When a sheet of GaTe (two layers, turned 180°, Te over a hollow) is calculated with PBE+D3, the IP is 4.9 eV.

When a two-dimensional (2D) nanosheet of ordered In0.5Ga0.5S (2L, parallel orientation, S eclipsing S) is calculated with rVV10 (remark: doubtful), the IP is 6.5 eV.

When a two-dimensional (2D) nanosheet of Sb2SeTe2 (2L, twist angle 0°, Se aligned over a subsurface Te atom) is calculated with hybrid DFT (HSE06) (remark: doubtful), the IP is 4.6 eV.

When a sheet of MoSe2 (two layers, parallel, Se over a hollow) is calculated with DFT (LDA) (remark: doubtful), the IP is 5.2 eV.

When a two-dimensional (2D) nanosheet of ZrAsBr (bilayer, 0° twist, As atop Br) is calculated with DFT (LDA) (remark: doubtful), the IP is 5.0 eV.

We ran hybrid DFT (HSE06) on a two-dimensional (2D) nanosheet of MoS2 (two monolayers stacked with a 180° twist, sulfur above sulfur) and found that its IP is 6.1 eV.

When a two-dimensional (2D) nanosheet of WSeTe (bilayer, one layer rotated by 180°, Te directly above Se) is calculated with PW91 (remark: doubtful), the IP is 5.2 eV.

We ran r2SCAN+D3(BJ) on a two-dimensional (2D) nanosheet of Bi2S3 (2L, parallel orientation, S eclipsing S) and found that its IP is 6.5 eV.